Relaxed structures from a DFT study of cleavage through a sheet of Al on Ru sites in the (110) plane of RuAl (Pm-3m); 1.99 Al per nm² or 1 per 4 primitive cells of the plane, neutral cell, cut between atomic planes 2.11 Å apart, with Ru and Al outermost on both sides

They can include metastable forms, forms that only their symmetry keeps from distorting, and reference structures, such as a clean host or a free molecule. Many lattices were held, and may come from another functional. Learned potentials proposed many of the starting structures, and made any amorphous part.

A slab (7 Al and 7 Ru atoms), relaxed in r2SCAN with the first 2 atoms held:
14
Lattice="2.981 0 0 0 4.2157 0 0 0 25.1" pbc="T T F"
Ru 0 0 12.574
Al 1.49 2.108 12.574
Al 1.49 0 6.298
Ru 0 2.108 6.259
Ru 0 0 8.378
Al 1.49 2.108 8.356
Al 1.49 0 10.468
Ru 0 2.108 10.462
Al 1.49 0 14.679
Ru 0 2.108 14.685
Ru 0 0 16.769
Al 1.49 2.108 16.791
Al 1.49 0 18.849
Ru 0 2.108 18.888

A slab (7 Al and 7 Ru atoms, net moment 0.7 μB), relaxed in r2SCAN with the first 2 atoms held:
14
Lattice="2.981 0 0 0 4.2157 0 0 0 25.1" pbc="T T F"
Al 1.49 2.107 12.573
Ru 0 4.215 12.573
Ru 0 2.107 6.26
Al 1.49 4.215 6.295
Al 1.49 2.107 8.361
Ru 0 4.215 8.375
Ru 0 2.107 10.465
Al 1.49 4.215 10.467
Ru 0 2.107 14.682
Al 1.49 4.215 14.68
Al 1.49 2.107 16.786
Ru 0 4.215 16.772
Ru 0 2.107 18.887
Al 1.49 4.215 18.852

A slab (28 Al and 28 Ru atoms, net moment 3.6 μB), relaxed in r2SCAN with the first 8 atoms held:
56
Lattice="5.9619 -4.2157 0 5.9619 4.2157 0 0 0 25.1" pbc="T T F"
Al 4.471 -2.108 12.573
Al 7.452 -2.108 12.573
Ru 0 0 12.573
Ru 2.981 0 12.573
Ru 5.962 0 12.573
Ru 8.943 0 12.573
Al 4.471 2.108 12.573
Al 7.452 2.108 12.573
Ru 2.981 -2.108 6.253
Ru 5.962 -2.108 6.253
Al 1.49 0 6.295
Al 4.471 0 6.295
Al 7.452 0 6.295
Al 10.433 0 6.295
Ru 2.981 2.108 6.253
Ru 5.962 2.108 6.253
Al 4.471 -2.108 8.353
Al 7.452 -2.108 8.353
Ru 0 0 8.374
Ru 2.981 0 8.374
Ru 5.962 0 8.374
Ru 8.943 0 8.374
Al 4.471 2.108 8.353
Al 7.452 2.108 8.353
Ru 2.981 -2.108 10.459
Ru 5.962 -2.108 10.459
Al 1.49 0 10.465
Al 4.471 0 10.465
Al 7.452 0 10.465
Al 10.433 0 10.465
Ru 2.981 2.108 10.459
Ru 5.962 2.108 10.459
Ru 2.981 -2.108 14.687
Ru 5.962 -2.108 14.687
Al 1.49 0 14.681
Al 4.471 0 14.681
Al 7.452 0 14.681
Al 10.433 0 14.681
Ru 2.981 2.108 14.687
Ru 5.962 2.108 14.687
Al 4.471 -2.108 16.794
Al 7.452 -2.108 16.794
Ru 0 0 16.773
Ru 2.981 0 16.773
Ru 5.962 0 16.773
Ru 8.943 0 16.773
Al 4.471 2.108 16.794
Al 7.452 2.108 16.794
Ru 2.981 -2.108 18.894
Ru 5.962 -2.108 18.894
Al 1.49 0 18.851
Al 4.471 0 18.851
Al 7.452 0 18.851
Al 10.433 0 18.851
Ru 2.981 2.108 18.894
Ru 5.962 2.108 18.894

A slab (29 Al and 27 Ru atoms, net moment 2.3 μB), relaxed in r2SCAN with the first 8 atoms held:
56
Lattice="5.9619 -4.2157 0 5.9619 4.2157 0 0 0 25.1" pbc="T T F"
Al 4.472 -2.108 12.574
Al 7.453 -2.108 12.574
Ru 0 0 12.574
Ru 2.981 0 12.574
Ru 5.962 0 12.574
Ru 8.943 0 12.574
Al 4.472 2.108 12.574
Al 7.453 2.108 12.574
Ru 5.962 2.108 6.246
Ru 2.981 -2.108 6.254
Ru 5.962 -2.108 6.25
Al 1.491 -0.001 6.295
Al 4.471 0 6.295
Al 7.453 0 6.295
Al 10.433 -0.001 6.295
Ru 2.981 2.108 6.254
Al 4.472 -2.108 8.35
Al 7.453 -2.108 8.35
Ru 0 0.001 8.37
Ru 2.981 0 8.374
Ru 5.962 -0.002 8.37
Ru 8.943 0 8.374
Al 4.475 2.108 8.351
Al 7.45 2.108 8.351
Ru 2.983 -2.108 10.456
Ru 5.962 -2.108 10.453
Al 1.488 -0.002 10.468
Al 4.474 0.002 10.468
Al 7.45 0.002 10.468
Al 10.436 -0.002 10.468
Ru 2.98 2.108 10.456
Ru 5.962 2.108 10.457
Ru 3.003 -2.108 14.665
Ru 5.962 -2.108 14.699
Ru 8.921 -2.108 14.665
Al 1.481 -0.004 14.695
Al 4.482 0.004 14.695
Al 7.443 0.004 14.695
Al 10.444 -0.004 14.695
Ru 5.962 2.108 14.683
Al 4.428 2.108 16.701
Al 7.496 2.108 16.701
Al 4.457 -2.108 16.828
Al 7.468 -2.108 16.828
Ru 2.981 0 16.771
Ru 8.943 0 16.771
Ru 5.962 0.035 16.852
Ru 5.962 4.18 16.852
Ru 5.962 -2.108 18.915
Al 4.387 -0.147 18.879
Al 7.538 -0.147 18.879
Al 1.576 0.146 18.879
Al 10.349 0.146 18.879
Ru 3.214 2.108 18.92
Ru 8.71 2.108 18.92
Al 5.962 2.108 18.99

A periodic cell of the crystal with a sheet of the guest (Al29Ru27), relaxed in r2SCAN with its height free:
{"group": "C2/m", "cell": {"a": 8.431, "b": 11.924, "c": 14.947, "beta": 98.11}, "sites": [["Al", "2a", 0, 0, 0], ["Al", "8j", 0.0354, 0.3748, 0.1423], ["Al", "8j", 0.0378, 0.1309, 0.1518], ["Al", "8j", 0.1074, 0.1245, 0.43], ["Al", "8j", 0.1078, 0.377, 0.43], ["Al", "8j", 0.1785, 0.1239, 0.7156], ["Al", "8j", 0.1796, 0.376, 0.7159], ["Al", "8j", 0.2332, 0.3677, 0.0001], ["Ru", "2b", 0, 0.5, 0], ["Ru", "4g", 0, 0.235, 0], ["Ru", "4i", 0.0707, 0.5, 0.2848], ["Ru", "4i", 0.0717, 0, 0.2872], ["Ru", "4i", 0.143, 0.5, 0.5729], ["Ru", "4i", 0.143, 0, 0.5724], ["Ru", "4i", 0.2078, 0, 0.8625], ["Ru", "4i", 0.224, 0.5, 0.8629], ["Ru", "8j", 0.0723, 0.2525, 0.2893], ["Ru", "8j", 0.1431, 0.2502, 0.5721], ["Ru", "8j", 0.2141, 0.2499, 0.8563]]}
